Simulation summary

According to rev-vdW-DF2, NH3 adsorbed on the Mo(110) surface precovered with 3.6 × 10^14 Br atoms/cm² (1.12 nm² of surface per periodic cell) has a minimum bond length from adsorbed-species nitrogen to surface molybdenum of 2.30 Å and a maximum N–H bond distance in the adsorbate of 1.03 Å.